Q: What does scalar-relativistic ωB97M-V give for an isolated pair of neutral Cr and Y atoms (lowest electronic state found, relative to the separate atoms) (remark: not checked against measurements)?
A: The interaction energy (0.25 Å apart) is 9692.7 eV, the interaction energy (0.3 Å apart) is 6430.7 eV, the interaction energy (0.35 Å apart) is 4318.2 eV, the interaction energy (0.4 Å apart) is 2972.8 eV, the interaction energy (0.45 Å apart) is 2129.5 eV and the interaction energy (0.5 Å apart) is 1565.5 eV.

Q: What does RPBE on rescaled r2SCAN geometries give for brittle cleavage parallel to the (001) crystallographic plane of nickel monosilicide (NiSi) (Pnma, No. 62) (MnP-type structure, axes b < a < c, cut between atomic planes 0.93 Å apart, with Si outermost on both sides, reconstructed in a cell of 5.11 × 6.69 Å) (remark: not checked against measurements)?
A: The relaxed work of separation (both faces together, for the lowest structure found in r2SCAN) is 3.13 J/m².

Task: estimate the r2SCAN molecular dynamics result for the recoil ejection of Si from the surface of Si(111), with one H on each top Si atom (kick along the outward normal to the Si atom, which has 4 Si-Si bonds to the surface and lies 2.26 Å below the highest atom, 1.15 nm² cell at 0 K, one trajectory after a recoil of 13.28 eV).
Answer: rise of the Si (at 5.74 fs) 0.54 Å, rise of the Si (at 11.88 fs) 1.07 Å, rise of the Si (at 17.35 fs) 1.52 Å, rise of the Si (at 24.35 fs) 2.06 Å, rise of the Si (at 30.72 fs) 2.50 Å and rise of the Si (at 39.22 fs) 3.04 Å

Q: What does DD-PBE0 on HSE06 geometries give for Ga-site Na (Na_Ga) in monoclinic gallium oxide (charge -1, spin 1/2, on the Ga site with 6 O at a mean 2.00 Å, about C1 symmetry, nucleus: O with 3 Ga at 1.84 to 1.97 Å, 2.8 Å from the atom with the most spin)?
A: The isotropic ¹⁷O hyperfine coupling a is -13.9 MHz, the axial ¹⁷O hyperfine coupling b (A∥ = a + 2b) is -9.36 MHz, the quadrupole coupling eQVzz/h of ¹⁷O is 4.29 MHz and the net spin on the atom (in its Voronoi cell) is 0.051 electrons.

Task: estimate the r2SCAN+rVV10 result for a surface Ta atom (bonded to H and 5 N, and to Si of the adsorbate; 0.4 Å below the adsorbate-free surface's top heavy atom) beside reacted SiH3(NiPr2) (split into C6H16NSi (on N and Ta) and H (on Ta)) on clean (100) facet of the cubic polymorph of TaN (distorted structure) (adsorbate coverage of 0.65 per nm²) (remark: the thin slab distorts; the surface is metastable, as it has a lower form; other products may be lower).
Answer: bond length Ta-H 1.78 Å, shortest bond length Ta-N 2.26 Å, longest bond length Ta-N 2.47 Å and bond length Ta-Si (to the adsorbate) 2.87 Å

Q: What does ωB97M-V//ωB97X-D3(BJ) give for gaseous SiI(OMe)2⁺ (cation of: iododimethoxosilicon)?
A: The ground-state spin multiplicity is 1.

Task: estimate the r2SCAN on r2SCAN+rVV10 geometries result for an N atom (in C9H24HfN3; bonded to 2 C and Hf, and to Si of the surface; N-C 1.45 to 1.49 Å, N-Hf 2.28 Å, N-surface Si 1.81 Å) of the adsorbed product of the step Hf(NEtMe)4 → Hf(NEtMe)3* + NEtMe* on clean β-Si₃N₄(0001) slab (adsorbate coverage of 0.67 per nm²) (remark: the surface is metastable, as it has a lower form; the product may have lower forms).
Answer: Bader charge of N (ground state) -1.49 e, Bader charge of N (with the core hole, counting its charge) -1.32 e and adsorbate's gain of Bader electrons with the core hole (which overstates the charge transfer) 0.21

Task: estimate the transition-state theory with Eckart tunneling on PW6B95-D3(BJ)//ωB97X-D3(BJ) result for the gas-phase abstraction Ni(acac)2 + H → Ni(CH3C(O)CHC(CH2)O)(acac) + H2 (acac: acetylacetonate) (remark: not checked against measurements; a ground state's spin is unsure).
Answer: log10 of the rate constant in cm³ molecule⁻¹ s⁻¹ (100 °C, high-pressure limit) -13.5, log10 of the rate constant in cm³ molecule⁻¹ s⁻¹ (200 °C, high-pressure limit) -13.0, log10 of the rate constant in cm³ molecule⁻¹ s⁻¹ (300 °C, high-pressure limit) -12.6 and log10 of the rate constant in cm³ molecule⁻¹ s⁻¹ (400 °C, high-pressure limit) -12.3

Q: What does CCSD(T)//ωB97X-D3(BJ) give for the gas-phase dissociative ionization e⁻ + Ga(allyl)2 → Ga(allyl) + allyl⁺ + 2 e⁻ (remark: not checked against measurements)?
A: The thermochemical threshold energy at 0 K is 8.73 eV.

Q: What does CCSD(T)//PBE0-D3(BJ) give for the gas-phase reaction ZrMe → Zr + Me (remark: not checked against measurements; a ground state's spin is unsure; spin-orbit coupling is treated only roughly)?
A: The bond dissociation enthalpy at 298 K is 247.3 kJ/mol.

Task: estimate the harmonic transition-state theory on r2SCAN+rVV10//rev-vdW-DF2 result for the process Ti(NH₃)Br₄(a) → Ti(HBr)(NH₂)Br₃(a) at the N/Ti-terminated TiN(100) surface (remark: the same calculation in rev-vdW-DF2 missed its lab check on barriers; further bonds break past the saddle).
Answer: log10 of the forward rate constant in s⁻¹ (200 °C) -3.5, log10 of the forward rate constant in s⁻¹ (300 °C) -0.8 and log10 of the forward rate constant in s⁻¹ (400 °C) 1.1

Q: What does LDA on r2SCAN+rVV10 geometries give for a polar Pca2_1 Hf₀.₅Zr₀.₅O₂(111) slab between the (0001) faces of two ruthenium electrodes shorted together (6 cation planes thick, ordered alloy, hcp Ru strained to fit the film, abrupt single-domain model, polarization counted from cubic fluorite, with Y in place of all the outermost cations and 1/2 O removed for each outermost cation at its top interface, polarized toward the top interface) (remark: not checked against measurements)?
A: The shift of the top interface's electron barrier from the stoichiometric interface's is 0.02 eV.